According to DFT-r2SCAN, a (110) slab of Fe-Rh-Zn compound Fe4Rh5Zn [P4/mmm, tetragonal] (4.2 Å film) has a density of states within about 0.2 eV of the Fermi level of 0.552 states/eV per atom, a spin polarisation near the Fermi level of -53.93 % and a largest spin moment on one atom of 3.481 μB.
According to DFT-PBEsol, the (11-20) WTiSi2C4 surface [P3m1, trigonal] (4.7 Å film) has a density of states within about 0.2 eV of the Fermi level of 0.203 states/eV per atom.
At the DFT-r2SCAN level, a (110) slab of Y-Ir-Ni compound Y2IrNi [Amm2, orthorhombic] (8.4 Å film) shows a density of states within about 0.2 eV of the Fermi level of 0.500 states/eV per atom.
At the DFT-PBEsol level, the Rh-Ni compound RhNi4 [I4/mmm, tetragonal] shows a density of states within about 0.2 eV of the Fermi level of 1.670 states/eV per atom, a spin polarisation near the Fermi level of -51.60 % and a largest spin moment on one atom of 0.678 μB.
According to r²SCAN+rVV10, NiCu2Al [I-4m2] has a density of states within about 0.2 eV of the Fermi level of 0.414 states/eV per atom and a mean Fermi velocity of 6.771 10⁵ m/s.
According to DFT-r2SCAN, a (100) slab of Fe-Pt compound Fe8Pt [I4/mmm, tetragonal] (12.8 Å film) has a density of states within about 0.2 eV of the Fermi level of 0.614 states/eV per atom, a spin polarisation near the Fermi level of -58.21 % and a largest spin moment on one atom of 3.137 μB.
According to DFT-r2SCAN, the (11-20) NiAs-type TiS surface (8.0 Å film) has a density of states within about 0.2 eV of the Fermi level of 0.767 states/eV per atom.
At the HSE12s level, a (100) thin film of Zr-Au compound ZrAu2 (about 7 Å thick) shows a density of states within about 0.2 eV of the Fermi level of 0.574 states/eV per atom.